First-principles data

[DFT (PBEsol)] Ag3InP2O8 [#12]: mean atomic volume = 12.7 Å^3/atom
[DFT (r2SCAN)] GaAl2B2P4N [#44]: mean atomic volume = 14.8 Å^3/atom
[hybrid DFT (HSE06)] AgAu3In [C2/c]: mean atomic volume = 18.3 Å^3/atom
[mBEEF] Pd3Al [#221]: mean atomic volume = 14.2 Å^3/atom
[DFT (r2SCAN)] Ti8AgPdZn2 [#139]: mean atomic volume = 16.3 Å^3/atom
[r²SCAN+D4] Ga6Te4SeS [#8]: mean atomic volume = 28.4 Å^3/atom
[DFT (r2SCAN)] W2CoRuCu3Ni [#12]: mean atomic volume = 12.7 Å^3/atom
[PET-OMAD-S (machine-learned potential)] WSO2 [#123]: mean atomic volume = 16.9 Å^3/atom
[PET-OMat-S (machine-learned potential)] HgInPSe [#160]: mean atomic volume = 28.4 Å^3/atom
[DFT (r2SCAN)] Ir4Co [#87]: mean atomic volume = 13.7 Å^3/atom
[SevenNet-0 (machine-learned potential)] Hf3MnPd2 [#99]: mean atomic volume = 18.2 Å^3/atom
[DFT (PBEsol)] NiAu4Ag [P4/mmm]: mean atomic volume = 15.8 Å^3/atom